DFT results

[r2SCAN+U] KFeHBP2O9 (P-1): mh at 3° to [100] = 5.7 mₑ, effective hole mass at 12 degrees from the direction perpendicular to the a–c plane = 18 mₑ, hole effective mass mh* at 14° from the (001) normal = 39 mₑ
[r2SCAN+rVV10] Na5ICl4 (I4/m): valence-band hole effective mass within the ab plane = 5.0 mₑ, effective hole mass along the crystallographic c axis = 8.8 mₑ
[r2SCAN+U+rVV10] beta-titanium trichloride: valence-band hole effective mass within the ab plane = 26 mₑ, effective hole mass along the crystallographic c axis = 0.90 mₑ
[r2SCAN+U] AgF6U (R-3): valence-band hole effective mass within the ab plane = 23 mₑ, effective hole mass along the crystallographic c axis = 6.3 mₑ
[DFT-r2SCAN] barium titanium sulfide (Cmc21): effective mass of holes in the b direction = 0.63 mₑ, hole eff. mass (a direction) = 0.64 mₑ, effective hole mass along the crystallographic c axis = 1.1 mₑ
[r2SCAN+rVV10] K4La3NpSe8 (R-3m): valence-band hole effective mass within the ab plane = 1.9 mₑ, effective hole mass along the crystallographic c axis = 34 mₑ
[DFT-r2SCAN] GaO8RuSr4 (Cmmm): effective hole mass along the crystallographic c axis = 3.7 mₑ, hole eff. mass (a direction) = 4.1 mₑ, effective mass of holes in the b direction = 7.3 mₑ
[r2SCAN+rVV10] ClCuO2Ra2 (R-3m): valence-band hole effective mass within the ab plane = 7.1 mₑ
[r2SCAN+rVV10] RbKSnCl4 (I4mm): valence-band hole effective mass within the ab plane = 0.15 mₑ
[DFT-r2SCAN] B7Na3O12 (P-1): mh* along [110] = 5.7 mₑ, hole effective mass at 17° from the c axis = 16 mₑ
[r2SCAN+rVV10] Bi2Na3ScSe6 (C2/m): mh at 3° to [100] = 0.24 mₑ, effective mass of holes in the b direction = 0.75 mₑ, hole effective mass mh* at 3° from the (001) normal = 1.5 mₑ
[r2SCAN+rVV10] NaAlTe2 (I-42d): valence-band hole effective mass within the ab plane = 0.92 mₑ, effective hole mass along the crystallographic c axis = 0.38 mₑ
[r2SCAN+rVV10] F12HgSb2 (P-1): hole effective mass at 11° from the c axis = 8.3 mₑ, mh at 13° to [100] = 29 mₑ
[DFT-r2SCAN] As2InKO7 (P-1): hole effective mass along a direction 9° from [101] = 12 mₑ, effective hole mass at 7 degrees from the direction perpendicular to the a–c plane = 40 mₑ
[r2SCAN+U] O4TaTi (Cmm2): hole eff. mass (a direction) = 18 mₑ, effective mass of holes in the b direction = 21 mₑ
[DFT-r2SCAN] F11HfIn2 (Ibam): effective hole mass along the crystallographic c axis = 9.6 mₑ, hole eff. mass (a direction) = 10 mₑ, effective mass of holes in the b direction = 19 mₑ
[r2SCAN+rVV10] C12H18N4O6 (P21/c): effective hole mass along the crystallographic c axis = 7.0 mₑ, effective mass of holes in the b direction = 7.7 mₑ
[r2SCAN+rVV10] NH4Mg(HSO4)(SO4)·2H2O (P-1): hole effective mass at 14° from the b axis = 33 mₑ, hole effective mass mh* at 16° from the (001) normal = 40 mₑ
[r2SCAN+rVV10] BaCa3S4 (P63/mmc): valence-band hole effective mass within the ab plane = 1.1 mₑ, effective hole mass along the crystallographic c axis = 0.34 mₑ
[r2SCAN+rVV10] Al2MgTe4 (R-3m): valence-band hole effective mass within the ab plane = 1.1 mₑ
[r2SCAN+rVV10] C9H6N2O (P-1): mh* along [1−10] = 3.3 mₑ, hole effective mass along a direction 5° from [110] = 46 mₑ
[DFT-r2SCAN] MgN8Na4Np3 (R-3m): valence-band hole effective mass within the ab plane = 16 mₑ, effective hole mass along the crystallographic c axis = 23 mₑ
[DFT-r2SCAN] Ag2F6Sr (Cmcm): effective hole mass along the crystallographic c axis = 8.0 mₑ, effective mass of holes in the b direction = 23 mₑ, hole eff. mass (a direction) = 27 mₑ
[r2SCAN+rVV10] Cl6LiTbTl2 (P21/c): hole effective mass mh* at 5° from the (001) normal = 1.2 mₑ, effective mass of holes in the b direction = 2.1 mₑ, mh at 5° to [100] = 3.2 mₑ